compound, symmetry, case, method, remark, result
Nb2SrKO6F, Immm, "neutral O-site vacancy (VO) (site 2 of 4), 44-atom cell, from the pure elements", hybrid DFT (HSE06), doubtful: it includes the strain energy of another functional's geometry, E_f 6.2 eV
Pd4Sr2Ge3Si, P-4m2, "substitutional Cu impurity at the Pd site (CuPd) (site 3 of 3), 1 in 16", DFT (r2SCAN), -, substitutional energy 0.9 eV
tau-MnAl, P4/mmm, -, PBEsol+DMFT, -, maximum dynamically screened moment of a d shell in the paramagnetic state 2.498 Bohr magnetons; max. d-shell μ_inst 2.921 Bohr magnetons
TiNi, P31m, -, DFT (PBEsol), -, net spin moment 0.0 μB per atom
Ni5Pd, P-6m2, "(11-20)-oriented surface, 3.8 Å film", DFT (r2SCAN), -, N(E) within ~0.2 eV of EF 0.899 states/eV per atom; spin polarization ratio near the Fermi energy -64.41 %; maximum local spin moment 0.962 Bohr magnetons
In5AuSc, P4/mmm, "neutral In-site vacancy (VIn) (12-fold site), 28-atom cell", mBEEF, -, N(E) within ~0.4 eV of EF 0.397 states/eV per atom
CsUAuTe3, Cmcm, "(110) surface, 8.4 Å film", DFT (PBEsol), -, mean nearest-neighbour distance 2.900 Å; film thickness (nucleus to nucleus) 7.463 Å; separation of the closest pair of atoms 2.631 Å
NiPdTe, Pnma, "(010)-oriented surface, 9.4 Å film", r2SCAN+rVV10, -, surface energy γ 1.1 J m⁻²
CrTa3, P4/mmm, "neutral Ta-on-Cr antisite (TaCr), 32-atom cell", DFT (r2SCAN), -, N(E) within ~0.4 eV of EF 1.114 states/eV per atom
InGa2P2Sb, Cm, -, hybrid DFT (HSE06), -, separation of the closest pair of atoms 2.370 Å
Al5PNAsSb2, Cm, -, SevenNet-0 (machine-learned potential), -, Debye temperature ΘD from the average sound velocity 300.1 K
TiBaO3, C222_1, "substitutional Lu impurity at the Ba site (LuBa) (site 1 of 2), 1 in 6", optB88-vdW, doubtful, net spin magnetisation per cell 0.005 Bohr magnetons; maximum local spin moment 0.001 Bohr magnetons
Sn3Au2In2, I4mm, "substitutional Hg impurity at the In site (HgIn) (12-fold site), 1 in 10", WC, doubtful: it includes the strain energy of another functional's geometry, substitutional energy -0.1 eV
InAg2Au3, P2/m, "(001)-oriented surface, 19.2 Å film", hybrid DFT (HSE06), -, work function 4.3 eV
Zn5Y2Si, P2_1/m, "substitutional Cu impurity at the Zn site (CuZn) (3-fold site), 1 in 20", r2SCAN+SOC, doubtful: it includes the strain energy of another functional's geometry, substitutional energy 0.2 eV
Al8Cu3Ru, Pm-3m, "substitutional Li impurity at the Cu site (LiCu), 1 in 6", BEEF-vdW, -, substitutional energy 1.1 eV